First-principles data

According to GGA-PBEsol, a B_Ge center (site 1 of 3) in SnGe3Si2N8 [Pm, No. 6] (1 of 6 replaced) has an a-axis lattice constant of 7.827 Å, a length of lattice vector b of 3.032 Å, a unit-cell parameter c of 7.983 Å, a mean distance between the dopant and its 4 nearest neighbours of 1.588 Å and a relative change in volume per atom of -3.797 %.